{"compound": "MgWO₄(010) (wolframite structure) with a Pb(111) overlayer", "method": "r2SCAN+rVV10", "vertical distance across the interface [angstrom]": 2.94}